DFT results

near-interface P vacancy, Al2O3 on In-terminated (001) InP, 2.0 Å into the InP from interface 1, the upper cation-terminated (001) face of InP against Al2O3 | HISS (remark: one site in one model; shallow levels aren't counted; includes a wider rearrangement of the stack) | charge state with minimum formation energy at the InP VBM: 3 e | stable defect charge state at EF = EC of InP: -1 e
HfS2 (P-3m1) with P on 5.56% of the S sites (1.7×10²¹ cm⁻³), bulk layered crystal, periodic array of neutral dopants, at the undoped r2SCAN+rVV10 lattice, no spin-orbit coupling | TASK on r2SCAN+rVV10 geometries (remark: not checked against measurements) | mean energy of the minority-spin P p level in the valence band (above the valence band edge): -0.360 eV | bottom of the minority-spin P p level in the valence band (above the valence band edge): -0.82 eV | top of the minority-spin P p level in the valence band (above the valence band edge): 0.18 eV | filling of the minority-spin P p level in the valence band: 64 % | share on P of the minority-spin P p level in the valence band: 31 %
the transition state for diffusion of B into the ferromagnetic Ni(111) surface, 2.1 B atoms/nm², between its most stable site on the surface and that up to 2.15 Å deep | rev-vdW-DF2 | maximum relaxation distance of any host atom: 1.08 Å | host-lattice distortion energy E_dist: 1.76 eV
O3(a) → O2(a) + O(a) on Ru(10-15) precovered with 2.2 trimethylenemethane/nm², 1.35 nm² cell, tmm: trimethylenemethane | harmonic transition-state theory on r2SCAN+rVV10//rev-vdW-DF2 (remark: the same calculation in rev-vdW-DF2 missed its lab check on clean surfaces' barriers; the layer has a lower arrangement that the search missed; the layer rearranges into a higher form than its reference, and a lower one may exist; the search may have missed a lower arrangement of the layer; the barrier may be far too high, as the top wasn't joined to the reactant; any barrier to entering the layer is left out; no saddle, as the path falls straight to the products; further bonds break past the saddle) | common logarithm of the reaction probability per surface collision from the gas phase at 300 °C, layer blocking not included: 0.0
AlN (P63mc), Sc on Al's site at the threading edge (a-type) dislocation, Burgers vector 1/3⟨11-20⟩, line along [0001], glide plane (1-100), core structure: 4 ring, one defect per 10.0 Å of line | HSE06 on r2SCAN geometries (remark: the same calculation in r2SCAN missed its lab check in Si; the clean core has a lower form, which was corrected for) | binding energy to the dislocation in charge state 0 (positive = attractive): 2.33 eV
amorphous oxide with a metal composition of In:Ga:Zn = 3:1:1, In atom (bonded to 5 O at 2.04 to 2.29 Å), defect-free, quenched sample 8 | HSE06 on r2SCAN geometries (remark: such values missed their lab check, which had only other elements; a learned potential made the glass) | C_Q (e²qQ/h) of ¹¹⁵In: -207 MHz
Al diffusing through the bulk of bcc Mo | DFT-PBEsol (remark: the same calculation in r2SCAN missed its lab check) | Q (formation + migration): 4.27 eV
monoclinic zirconium dioxide (P2_1/c), vacant O site neighboring Ga on the Zr site, charge -2, spin 1/2, on the O site with 3 Zr at a mean 2.09 Å, about C1 symmetry, nucleus: Zr with 6 O at 2.11 to 2.26 Å, with the most spin | DFT-HSE06 (remark: not checked against measurements) | ⁹¹Zr quadrupole coupling constant CQ: -48.7 MHz | ηQ: 0.39
amorphous In-Ga-Zn oxide (In:Ga:Zn = 5:1:6), O atom (bonded to 3 In and 1 Zn; 3.58 Å from the defect) at interstitial H (charge +1; as a hydroxyl; nearest metals In at 2.4 Å, Zn at 2.5 Å, In at 2.6 Å, In at 2.7 Å and In at 3.0 Å) | LAK on r2SCAN geometries (remark: such values missed their lab check; a learned potential made the glass) | C_Q (e²qQ/h) of ¹⁷O: 2.38 MHz
indium gallium oxide (amorphous, 1 In per 5 Ga), O atom (neighbours Ga at 1.85 Å (which has 4 O), Ga at 1.90 Å (5 O), In at 2.10 Å (6 O); 2.37 Å from the defect) at an O vacancy (charge +2; the missing O was bonded to 1 In and 2 Ga; nearest metals In at 2.3 Å, Ga at 2.5 Å, Ga at 2.9 Å, Ga at 3.1 Å and Ga at 3.3 Å), 1 eV broadening, energy scale calibrated to ZnO's measured peak | r2SCAN with a full core hole (remark: such values missed their lab check; a learned potential made the glass; includes a lasting rearrangement of the glass) | O K-edge XANES peak energy (peak 5 of 5): 543.2 eV
one carbon atom on suspended monolayer 1H-WSe2 with a single top-side selenium vacancy | r2SCAN+rVV10 (remark: r2SCAN+rVV10 missed the one such barrier measured; bonds of the sheet break open) | energy at the translocation transition state referenced to the gas-phase atom: -2.39 eV
indium gallium oxide (amorphous, 1 In per 2 Ga), O atom (bonded to 1 In and 3 Ga; 3.71 Å from the defect) at interstitial H (charge -1; as H on metal; nearest metals Ga at 1.5 Å, Ga at 2.5 Å, Ga at 3.0 Å, Ga at 3.1 Å and Ga at 3.3 Å) | DFT-r2SCAN (remark: such values missed their lab check; a learned potential made the glass; usually not the lowest form at this charge) | C_Q (e²qQ/h) of ¹⁷O: 1.34 MHz | asymmetry parameter η of the electric field gradient tensor: 0.70
H interstitial at SiO2/polar Al0.25Ga0.75N interfaces, 2.6 Å into the Al0.25Ga0.75N from interface 2, the N face, (000-1), of Al0.25Ga0.75N against SiO2, bonded to 1 N at charge +1, bonded to 3 Al at charge -1 | DFT-HSE06 (remark: one site in one model; a metastable level; the H stays a proton, with its electrons on the stack's own atoms; its depth differs with its charge; this method missed its lab check) | ε(0/-1) − E_VBM, Al0.25Ga0.75N: 2.42 eV | (0/-1) charge transition level below the CBM of Al0.25Ga0.75N: 1.30 eV | (0/-1) charge transition level above the VBM of amorphous SiO2: 3.33 eV | CTL (0/-1) depth below the a-SiO2 CBM: 4.15 eV
surface reaction SiHCl_ads → SiCl_ads + H_ads on C54-type TiSi2(131) terminated by both Si and Ti atoms (axis convention a < b < c) | optB88-vdW//rev-vdW-DF2 (remark: the same calculation in rev-vdW-DF2 missed its lab check; further bonds break past the saddle) | activation barrier relative to the adsorbed reactant: 0.38 eV
Ge-substituted wurtzite ZnO (cation-site fraction 2.08%) with compensating cation vacancies (cation-site fraction 2.08%), stress-free, one quasi-random Zn46GeO48 cell | r2SCAN+rVV10 (remark: not checked against measurements) | lattice parameter a: 3.227 Å | cell length c: 5.192 Å
bare Co(0001) substrate, ordered monolayer of the carboxylic acid C12H24O3 (R-COOH → RCOO* + ½ H2, R = 11-hydroxyundecyl), 3.81 molecules per nm², 1 per cell | BEEF-vdW on rev-vdW-DF2 geometries (remark: not checked against measurements; uncertain by about 0.2 μB) | ΔM_spin of the FM slab upon adsorption: 0.0 μB per molecule
tetragonal BTO, Pt on the Ti site | r2SCAN with HSE06 band edges (remark: the perfect host is probably unstable at 0 K) | highest stable charge q: 3 e | lowest value of q among the stable charge states: -2 e
Ge(100)-(2×1):H with one H on each dimer atom, etch step (*Ge)2(*GeH)GeCl + Cl(g) → (*Ge)2GeCl2 + *GeH• (Cl• breaking the Ge-Ge dimer bond), 1.28 nm² cell | r2SCAN+rVV10 (remark: without the halogen atom's spin-orbit coupling) | reaction ZPE change, ΔZPE_rxn (product minus separated reactants): 0.01 eV
periclase (magnesia), Mn on the Mg site, net spin 3 μB at charge +2 and 4 μB at charge +1 | DD-r2SCAN (remark: such values missed their lab check) | PL FWHM (0 K, electron capture, initial charge +2): 0.81 eV
4H-silicon carbide, vanadium on the Si site neighboring Al on the Si site, 4H polytype, charge -1, spin 1/2, on the hexagonal site of Si and the quasi-cubic site of Si, about Cs symmetry, nucleus: Si with 4 C at 1.84 to 1.90 Å, 3.11 Å from the atom with the most spin, mean of 2 alike | DFT-HSE06 | N↑ − N↓ in the atom's Voronoi cell: 0.007 electrons | s-projected spin magnetization within the atom's PAW sphere: 0.003 electrons | p contribution to the site's PAW-sphere spin magnetisation: 0.004 electrons | d-projected spin magnetization within the atom's PAW sphere: -0.001 electrons
monoclinic hafnia (P2_1/c), Nb on the Hf site neighboring La on the Hf site, charge -1, spin 1/2, about C1 symmetry, nucleus: Nb with 7 O at 1.97 to 2.27 Å, part of the defect and with the most spin | DFT-HSE06 (remark: transition-metal guests' couplings missed their lab check; much of the isotropic part may be the PAW potential's error; the PAW potential put a test molecule's isotropic part far off; the orbital term is left out, and may be large) | ⁹³Nb isotropic hyperfine coupling constant: -257 MHz
wet-etch hydrolysis of the Si-O bond of Si(C6H5)(OH)2-OSiH3 by water with H3PO4 as helper (cluster stand-in for a low-k film or silane monolayer), 3 further explicit waters, etchant at 1 mol/L, associative path | PBE0-D3(BJ)/SMD//B3LYP-D4 (remark: this method missed its lab check) | complexation free energy at 25 °C (reactant complex minus separated reactants): 13.0 kJ mol⁻¹ | relative Gibbs energy of TS1 (Si-O formation, 25 °C, separated reactants taken as zero): 75.0 kJ mol⁻¹ | free-energy difference at 25 °C (first intermediate, an adduct, minus separated reactants): 63.2 kJ mol⁻¹ | G_rel of intermediate 2 (adduct, 25 °C, reference: reactants at infinite separation): 79.1 kJ mol⁻¹ | G(product complex) − G(separated reactants) at 25 °C: 27.5 kJ mol⁻¹
TiAlN2 (I41/amd), Be migration by the vacancy mechanism, an ordered alloy, on N's site, paired with a vacancy of N | DFT-r2SCAN | Q_Bader(Be), lowest-energy state: -1.77 e | μ(Be) in the lowest-energy state: 0 μ_B | relaxation volume in the lowest-energy state: 6.5 Å3 | shortest Be-Al distance in the lowest-energy state: 2.11 Å | shortest Be-Ti distance in the lowest-energy state: 2.11 Å
ferroelectric lithium tantalate, Sc on the Li site | DFT-r2SCAN | Bader charge of the Sc atom in charge state +2: 2.11 e
gallium zinc oxide (amorphous, 1 Ga per 1 Zn), O atom (bonded to 1 Ga and 2 Zn; 3.11 Å from the defect) at an O vacancy (charge +2; the missing O was bonded to 2 Ga and 1 Zn; nearest metals Ga at 1.7 Å, Ga at 2.0 Å, Zn at 2.3 Å, Ga at 2.6 Å and Ga at 2.7 Å) | HSE06 on r2SCAN geometries (remark: such values missed their lab check; a learned potential made the glass) | C_Q (e²qQ/h) of ¹⁷O: 4.87 MHz
HfSiO4 (hafnium orthosilicate) (I4_1/amd), vacant O site neighboring B on the Si site, charge +2, spin 1/2, about Cs symmetry, nucleus: Hf with 8 O at 2.10 to 2.31 Å, 4.07 Å from the atom with the most spin | r2SCAN on HSE06 geometries | N↑ − N↓ in the atom's Voronoi cell: 0.003 electrons
amorphous oxide with a metal composition of In:Ga:Zn = 10:1:1, O atom (bonded to 3 In; 2.54 Å from the defect) at interstitial H (charge -1; as a hydroxyl; nearest metals In at 2.7 Å, In at 2.8 Å, In at 2.8 Å, In at 3.0 Å and In at 3.0 Å) | HSE06 on r2SCAN geometries (remark: such values missed their lab check; a learned potential made the glass; metals trap two of the electrons, and in HSE06 such forms are almost never as stable as charge +1; includes a lasting rearrangement of the glass) | C_Q (e²qQ/h) of ¹⁷O: 5.37 MHz
indium zinc oxide (amorphous, 1 In per 1 Zn), O atom (bonded to 4 In; to 3 In without the defect; 3.20 Å from the defect) at an O vacancy (charge +2; the missing O was bonded to 3 In and 1 Zn; nearest metals Zn at 1.8 Å, In at 2.5 Å, In at 2.7 Å, In at 2.7 Å and Zn at 3.0 Å) | LAK on r2SCAN geometries (remark: such values missed their lab check; a learned potential made the glass; includes a lasting rearrangement of the glass) | C_Q (e²qQ/h) of ¹⁷O: 1.65 MHz
gallium zinc oxide (amorphous, 1 Ga per 5 Zn), Zn atom (bonded to 4 O; 2.87 Å from the defect) at an O vacancy holding two H (charge 0; as two H on metals; the missing O was bonded to 4 Zn; nearest metals Zn at 1.6 Å, Zn at 2.1 Å, Zn at 2.1 Å, Zn at 2.7 Å and Zn at 3.5 Å) | DFT-r2SCAN (remark: such values missed their lab check; a learned potential made the glass; includes a lasting rearrangement of the glass) | ⁶⁷Zn quadrupolar coupling constant C_Q: 17.2 MHz | asymmetry parameter η of the electric field gradient tensor: 0.45
a shorted capacitor of tetragonal (P4mm) PbZr0.5Ti0.5O3 (001) between Ru(0001) electrodes, 11 cation planes thick, ending in (Zr,Ti)O2, ordered alloy, hcp Ru strained to fit the film, abrupt single-domain model, planes counted from the interface that the polarization points away from | r2SCAN+rVV10 (remark: not checked against measurements) | out-of-plane polar cation–anion displacement in cation layer 1: 0.40 Å | out-of-plane polar cation–anion displacement in cation layer 2: 0.44 Å | out-of-plane polar cation–anion displacement in cation layer 3: 0.35 Å | out-of-plane polar cation–anion displacement in cation layer 4: 0.46 Å | out-of-plane polar cation–anion displacement in cation layer 5: 0.35 Å | out-of-plane polar cation–anion displacement in cation layer 6: 0.46 Å
wet chemical oxidation of the Si-Si bond in silicon (cluster model Si(SiH3)(OH)2-SiH3) by aqueous HO2⁻, 1 further explicit water, etchant at 1 mol/L, multistep oxidation | ωB97M-V/C-PCM//B3LYP-D4 (remark: this method missed its lab check; the change with temperature is unreliable; rough, as its top isn't a saddle; with so few waters the barrier may be far off) | log10 of the per-bond transition state theory rate in s⁻¹ at 80 °C in 1 M etchant: 9.8
amorphous HfO2 sandwiched between Ti3AlC(001) electrodes, Al atom (bonded to 1 C at 2.17 Å, 5 Ti at 2.90 to 3.06 Å and 1 Hf at 3.33 Å; bonded to the added C; in the electrode's outer plane) at C on O's site (0.4 Å outside the electrode's outer plane) in a stack | LAK ΔSCF on r2SCAN geometries (remark: atoms' shifts narrowly missed their lab check; one small model of the interface; includes a wider rearrangement of the stack; atoms move off their sites; the stack's own moments are left out; the frozen core made Al's shifts 12% off in test molecules) | Al 2p BE shift vs. the mean BE inside the defect-free electrode: 0.41 eV